Simulation summary

At the HSE06 level, CNb2 in P-3m1 shows a lowest zone-center optical phonon frequency (negative if imaginary) of 162.0 cm^-1. At the revTPSS level, SiSn in P3m1 shows an E_f of 0.16 eV atom⁻¹. According to r2SCAN, GeS6Si2 in Fdd2 has an E_f of -0.66 eV atom⁻¹. According to SCAN, AgAlScZn in F-43m has an atomic volume of 16.7 Å3/atom.